crystal  space group  functional  result
Rb3MnCl6  P21/c  r2SCAN+U+rVV10  theoretical minimum direct band gap 0.69 eV
SrFeO2I  C2/m  r2SCAN+U shifted to the HSE06 gap  theoretical absorption edge offset above E_g 0.69 eV; direct absorption edge (α = 10 μm⁻¹) 3.57 eV; α_direct at λ = 589 nm 0.00 per μm; η_max of an ideal 0.5 μm thick solar cell (direct transitions only) 3.0 %
monoclinic BaLa4S5  C2/m  r2SCAN+rVV10  elastic constant C11 114 GPa; elastic constant C12 71.1 GPa; elastic constant C13 48.3 GPa; elastic constant C22 128 GPa; elastic constant C23 32.9 GPa; elastic constant C33 147 GPa
monoclinic TaPt5  C2/m  r2SCAN meta-GGA  elastic constant C44 144 GPa; elastic constant C55 88.5 GPa; elastic constant C66 119 GPa; elastic constant C15 11.2 GPa; elastic constant C25 0.4 GPa; elastic constant C35 -21.7 GPa